Simulation summary

[r²SCAN] RbLaPdO3 (C2/m, #12): field gradient Vzz (Rb) = -4.69 ×10²¹ V/m², field gradient's asymmetry (Rb) = 0.06, quadrupole coupling size (Rb) = 15.1 MHz, highest NQR line (Rb) = 7.57 MHz, field gradient Vzz (La) = 5.87 ×10²¹ V/m², field gradient's asymmetry (La) = 0.82
[r²SCAN+rVV10] Ra2CdO2Cl2 (C2/m, #12): electrons per atom (filled shells, Cd 4d) = 9.9, band centre from the valence band top (filled shells, Cd 4d) = -6.61 eV, electrons per atom (filled shells, O 2p) = 5.4, band centre from the valence band top (filled shells, O 2p) = -0.72 eV, electrons per atom (filled shells, Cl 3p) = 5.8, band centre from the valence band top (filled shells, Cl 3p) = -2.30 eV